| Formula | System | Method | Remark | (-1/-2) charge transition level above the a-Si3N4 VBM [eV] |
|---|---|---|---|---|
| a Si dangling bond (backed by three N) with Sb in place of the Si near the interface of SiO2 on Si3N4 | 2.0 Å into the amorphous Si3N4 from interface 1 | HISS | one site in one model; a metastable level in HSE06; the defect moves or rebonds away from this site; the same calculation in HSE06 missed its lab check | 3.58 |